Computed values

compound  case  method  remark  quadrupole coupling C_Q of ⁷¹Ga [MHz]
amorphous Ga<sub>2</sub>O<sub>3</sub> (a-Ga<sub>2</sub>O<sub>3</sub>)  Ga atom (bonded to 4 O at 1.83 to 1.91 Å) (the lower in coupling of 2 such), quenched, defect-free, sample ID 6  LAK on r²SCAN geometries  such values missed their lab check; a learned potential made the glass  24.1